Simulation summary

According to r2SCAN meta-GGA, InGaZnO4 (R3m) with Lu on 11.1% of the In sites (1.4×10²¹ cm⁻³) (crystal with Ga and Zn in separate layers, periodic array of neutral dopants, at the undoped r2SCAN lattice, site symmetry m) (remark: not checked against measurements; the cell's shape limits the site symmetry) has an average Lu nearest-neighbor distance of 2.214 Å, a shortest Lu nearest-neighbor distance of 2.201 Å, a longest bond distance from Lu to its first coordination shell of 2.228 Å, a Lu off-centering distance of 0.11 Å and a ⟨d_NN⟩ of the replaced atom in the pure host of 2.188 Å.

According to r2SCAN meta-GGA, Lu-doped InGaZnO4 (R3m, 25% of Ga sites substituted, 3.1×10²¹ cm⁻³) (crystal with Ga and Zn in separate layers, periodic array of neutral dopants, at the undoped r2SCAN lattice, site symmetry 3m) (remark: not checked against measurements) has an average Lu nearest-neighbor distance of 2.072 Å, a shortest Lu nearest-neighbor distance of 2.037 Å, a longest bond distance from Lu to its first coordination shell of 2.135 Å, a Lu off-centering distance of 0.05 Å and a ⟨d_NN⟩ of the replaced atom in the pure host of 1.932 Å.